tetragonal cadmium zinc sulfide CdZn3S4 (P-4m2)
functional: PBEsol
remark: without LO-TO splitting
highest zone-center phonon frequency: 324 cm-1

tetragonal MgZn3Zr4Rh4 intermetallic (I4mm), -2.4% uniaxial strain along [001], other dimensions held
functional: PET-OMat-S (machine-learned potential)
remark: without LO-TO splitting
highest zone-center phonon frequency: 307 cm-1